* zinc-blende GaP (F-43m), interstitial C, charge +1, 1 unpaired electron: PBEsol (remark: from a small supercell, whose images affect the defect strongly) on-site spring constant k_min of carbon in the most compliant direction 2.8 eV/Å², on-site force constant of C along the intermediate principal axis 20.9 eV/Å², maximum principal value of the onsite force-constant tensor Φii of the carbon atom 31.8 eV/Å²